r2SCAN+rVV10 predicts that BaZnIn6 [P4/mmm] has a density of states N(E) averaged over approximately E$_F$ ± 0.4 eV of 0.280 states/eV per atom.
r2SCAN predicts that HgIn$_2$PbI$_3$Cl [Cm] has a crystal density of 6.018 g cm⁻³, a mean distance to the closest neighbouring atom of 3.171 angstrom, an a-axis lattice constant of 13.40 angstrom, a b of 4.570 angstrom, a lattice parameter c of 10.14 angstrom and a conventional unit-cell parameter β of 110.5 deg.
r2SCAN+rVV10 predicts that a 2D sheet of GeO [Imm2] (4 layers) has an ionisation energy of 5.87 eV.
PBEsol gives PdAgF4 [P21/c] an E$_{form}$ of -1.17 eV atom⁻¹.
MACE-MPA-0 (machine-learned potential) gives a neutral Nb vacancy (8-fold site) in Nb$_3$Ru$_5$B$_2$ [P4/mbm] (40-atom cell, from the pure elements) a defect formation enthalpy ΔH$_f$ of 2.42 eV.
PET-OMat-S (machine-learned potential) predicts that neutral Bi on the Sr site (3-fold site) in Sr$_8$PtBi$_5$ [I-4] (28-atom cell, from the pure elements) has a defect formation enthalpy ΔH$_f$ of 1.63 eV.
r2SCAN+D3(BJ)-ATM gives a neutral O vacancy (site 2 of 4) in ZnV$_2$O$_4$ [R3m] (28-atom cell) a net magnetic moment of the simulation cell (spin only) of 16 Bohr magnetons and a largest on-site spin moment of 1.670 Bohr magnetons.
HISS+SOC predicts that ordered Ba$_{0.5}$Sr$_{0.5}$F(11-20) surface [R-3m] (11.0 Å film) has a density of states N(E) averaged over approximately E$_F$ ± 0.2 eV of 0.221 states/eV per atom.